Calculated properties

c-boron monoarsenide, fluorine atom occupying an arsenic lattice site, defect charge +1, 1 unpaired spin, with off-site relaxation of F | DFT (PBEsol) (remark: from a small supercell, whose images affect the defect strongly) | distance r(F–B) to the nearest B (counting atoms neighbouring F or its initial position): 1.43 Å | longitudinal spring constant between fluorine and its nearest boron atom among the neighbors of its relaxed and initial positions: 17.4 eV/Å² | fluorine–boron separation (2nd–3rd closest B atoms neighbouring F or its initial position): 2.64 Å | k$_{stretch}$(F–B) for the 2nd–3rd nearest B neighbouring F or its starting site: -0.3 eV/Å² | F–B distance (4th nearest B among the neighbors of F and of its original site): 2.67 Å | longitudinal spring constant between fluorine and its 4th nearest boron atom among the neighbors of its relaxed and initial positions: 0.1 eV/Å²
zincblende boron monophosphide, fluorine atom occupying a phosphorus lattice site, charge state 0, optimized geometry with off-center F | DFT (PBEsol) (remark: from a small supercell, whose images affect the defect strongly) | distance r(F–B) to the nearest B (counting atoms neighbouring F or its initial position): 1.46 Å | longitudinal spring constant between fluorine and its nearest boron atom among the neighbors of its relaxed and initial positions: 12.5 eV/Å² | F–B distance for the 2nd to 4th nearest B atoms among the neighbors of F and of its initial site: 2.41 Å | longitudinal spring constant between fluorine and its 2nd through 4th nearest boron atoms among the neighbors of its relaxed and initial positions: -0.2 eV/Å²
cubic boron nitride, fluorine atom occupying a nitrogen lattice site, charge state +2 | DFT (r2SCAN) | F–B distance to the 4 nearest B neighbors: 1.82 Å | F–B stretching force constant for the 4 nearest B neighbors: -5.0 eV/Å²